We ran PBEsol on SrB2C2 (I4/mcm) and found that its B_0 is 134 GPa.

We ran r²SCAN on Hf2PbSiO8 (Cmm2) and found that its formation enthalpy is -2.7 eV atom⁻¹.

We ran PET-OMat-S (machine-learned potential) on CrPdFe3Ni (R3m) and found that its formation enthalpy is 0.0 eV atom⁻¹.

We ran r²SCAN on AlGa3O6 (Cm) and found that its average distance from Ga to its 4 nearest neighbors is 1.923 Å and its average distance from Al to its 4 nearest neighbors is 1.786 Å.